DFT results

1. amorphous mixed oxide of indium, gallium and zinc in the atomic proportions 3:1:2, O atom (bonded to 4 In; 3.40 Å from the defect) at an O vacancy (charge 0; the missing O was bonded to 3 In; nearest metals In at 1.8 Å, In at 1.8 Å, In at 2.1 Å, Ga at 3.6 Å and Zn at 3.7 Å): r²SCAN (remark: not checked against measurements; a learned potential made the glass; with the core hole its sign may differ) O 1s BE shift (initial state only) vs. mean O BE of the defect-free film 0.37 eV, initial-state ΔBE(O 1s) vs. the same atom without the defect 0.03 eV
2. Si(100)-(2×1):H surface (initially one H per dimer atom) with HCl added at a coverage of 0.8 nm⁻², recoil ejection of H from the surface, 1.18 nm² slab at 0 K, H launched at 3.693 eV along the outward normal from 0.49 Å below the top atom, 1 bond to substrate Si, single run: r²SCAN molecular dynamics vertical rise Δz of H at 2.14 fs 0.53 Å, vertical rise Δz of H at 4.95 fs 1.05 Å, vertical rise Δz of H at 9.2 fs 1.56 Å, vertical rise Δz of H at 15.28 fs 2.06 Å